Computed values

compound & case & theory & remark & result \\
\hline
the reaction SiCl2SiCl3* → SiCl3* + SiCl2* on Si-terminated TiSi(210) (axes b < c < a) & - & rev-vdW-DF2 & an earlier saddle may be higher & breaking Si–Si bond length in the transition state 3.47 Å; ν‡ (magnitude of the imaginary frequency, fixed slab) 16 cm^-1; transition-state net Bader charge of the adsorbate -1.32 e; ZPE(TS) − ZPE(reactant state) -0.03 eV \\
adsorbed CH₃C(CH₃)NCCH₂ on Si-terminated CoSi₂(111) & - & rev-vdW-DF2 & - & nearest-neighbour C_ads–Co_surf distance 1.97 Å; nearest-neighbour C_ads–Si_surf distance 1.92 Å; nearest-neighbour N_ads–Si_surf distance 1.95 Å; length of the longest C-C bond within the adsorbed species 1.49 Å; maximum C-N bond length within the adsorbate 1.45 Å \\
the gas-phase reaction Ag(hfac)(NCMe) → Ag(hfac) + MeCN & NCMe: acetonitrile, hfac: hexafluoroacetylacetonato & PBE0-D3(BJ) & - & d(Ag-N) to the leaving ligand in the reactant 2.097 Å; total Wiberg-Mayer bond order to the dissociating ligand 0.32; relaxed bond stiffness (inverse compliance) of the bond being cleaved 103 N/m; q_Bader(leaving ligand) in the reactant 0.08 e; bond snapping energy (electronic, unrelaxed fragments) 107 kJ/mol \\
Si0.5Ge0.5(100), with OH on each dimer's Si and H on its Ge, on alternate sides of the row & recoil ejection of H from the surface, outward normal impulse on an outermost hydrogen atom bound to 1 surface oxygen atom, recoil energy 5.239 eV, one trajectory in a 1.22 nm² simulation cell at 0 K & r2SCAN molecular dynamics & - & outward normal displacement of H at t = 1.81 fs 0.53 Å; outward normal displacement of H at t = 4.31 fs 1.01 Å; outward normal displacement of H at t = 9.4 fs 1.51 Å; outward normal displacement of H at t = 17.12 fs 2.00 Å \\